Task: estimate the r²SCAN result for SrCuPdGa2 (space group I-4m2).
Answer: energy of formation -0.52 eV/atom

Q: What does r²SCAN give for PtFrH (space group Cmcm)?
A: The energy of formation is -0.31 eV/atom.

Q: What does GGA-PBEsol give for Pb4MgS4Se (space group C2/m)?
A: The energy of formation is -0.70 eV/atom.

Q: What does BEEF-vdW give for Zr3Se5Te (space group P3m1)?
A: The energy of formation is -1.26 eV/atom.

Task: estimate the SevenNet-l3i5 (machine-learned potential) result for Ga3Pt2Sr (space group P6/mmm).
Answer: energy of formation -0.70 eV/atom

Task: estimate the HSE result for LaAcCs2Se3S (space group Pm).
Answer: energy of formation -2.02 eV/atom

Q: What does GGA-PBEsol give for ZnAgAuPt (space group P4mm)?
A: The energy of formation is -0.24 eV/atom.

Task: estimate the HSE06+D3(BJ) result for Nb2Se (space group P4/nmm).
Answer: energy of formation -0.67 eV/atom

Q: What does LDA give for Cd5S3Se2 (space group I-4m2)?
A: The energy of formation is -0.64 eV/atom.

Q: What does GGA-PBEsol give for SnIn2ZnO6 (space group R-3)?
A: The energy of formation is -1.54 eV/atom.

Q: What does HSE give for TlSr2RbI6 (space group R3)?
A: The energy of formation is -1.69 eV/atom.

Q: What does GGA-PBEsol give for TaTi2C3 (space group Immm)?
A: The energy of formation is -0.91 eV/atom.

Task: estimate the SevenNet-0 (machine-learned potential) result for InScK2O4 (space group P2/m).
Answer: energy of formation -2.19 eV/atom

Task: estimate the PET-MAD-S 1.6 (machine-learned potential) result for Mo2Ge (space group P4/nmm).
Answer: energy of formation 0.06 eV/atom

Task: estimate the r²SCAN result for Co4RhNb (space group F-43m) (remark: doubtful).
Answer: energy of formation -0.17 eV/atom

Task: estimate the PBEsol+D3(BJ) result for CdZnMg2S4 (space group I-4) (remark: doubtful: it includes the strain energy of another functional's geometry).
Answer: energy of formation -1.12 eV/atom

Q: What does r²SCAN+SOC give for HgCu2Bi (space group Pmmn) (remark: doubtful: it includes the strain energy of another functional's geometry)?
A: The energy of formation is 0.17 eV/atom.

Task: estimate the GGA-PBEsol result for Pd4CdMgCa4 (space group C2/m).
Answer: energy of formation -0.63 eV/atom

Q: What does r²SCAN give for FeC2N2S2 (space group C2/m) (remark: not the ground state; doubtful: it includes the strain energy of another functional's geometry)?
A: The energy of formation is 0.07 eV/atom.

Task: estimate the MACE-MPA-0 (machine-learned potential) result for V8N (space group Fm-3m).
Answer: energy of formation -0.17 eV/atom

Task: estimate the GGA-PBEsol result for RuZr2Ge (space group P2_1/m).
Answer: energy of formation -0.66 eV/atom

Q: What does r²SCAN give for Cd3SrO4 (space group Pm-3m)?
A: The energy of formation is -1.64 eV/atom.

Q: What does GGA-PBEsol give for Zr4NiCu (space group Cmmm)?
A: The energy of formation is -0.20 eV/atom.

Q: What does SevenNet-l3i5 (machine-learned potential) give for Zn5Sr (space group P6/mmm)?
A: The energy of formation is -0.22 eV/atom.

Task: estimate the HSE result for PbGeO4 (space group P2_1/c).
Answer: energy of formation -1.06 eV/atom

Q: What does mBEEF give for TiTlAuAg2S4 (space group P-42m)?
A: The energy of formation is -0.61 eV/atom.

Task: estimate the r²SCAN result for Sr2Ir3Cu (space group R-3m).
Answer: energy of formation -0.25 eV/atom

Task: estimate the PET-OMAD-S (machine-learned potential) result for SnCdAg2SSe3 (space group Cm).
Answer: energy of formation -0.30 eV/atom

Q: What does SCAN+rVV10 give for Au2Te2Se (space group C2/m)?
A: The energy of formation is -0.08 eV/atom.

When NiSb2 (Pnnm) is measured, the formation enthalpy is -74.1 kJ/mol (ε).
Task: estimate the GGA-PBEsol result for nisbite (NiSb2).
Answer: energy of formation -0.23 eV/atom

Task: estimate the LDA result for Al2CuMo (space group P4/mmm).
Answer: energy of formation -0.24 eV/atom

Q: What does HSE give for Sr2PtAl2Ga (space group P-6m2) (remark: doubtful: it includes the strain energy of another functional's geometry)?
A: The energy of formation is -0.61 eV/atom.